First-principles data

At the GGA-PBEsol level, tetragonal YInV2O8 (I-4, tetragonal) shows a volume of 11.3 A^3/atom.
According to LDA, Pb5S4Se (R-3m) (remark: doubtful: it includes the strain energy of another functional's geometry) has a formation energy per atom of -0.69 eV atom⁻¹.
At the LDA level, hexagonal NbW2CN2 (P-6m2, hexagonal) shows a formation energy per atom of -0.85 eV atom⁻¹.
According to GGA-PBEsol, a Ge substitutional on In (Ge_In) in delafossite copper indium oxide (1 out of 7) (remark: doubtful: it includes the strain energy of another functional's geometry) has a substitution energy E_sub of 0.51 eV.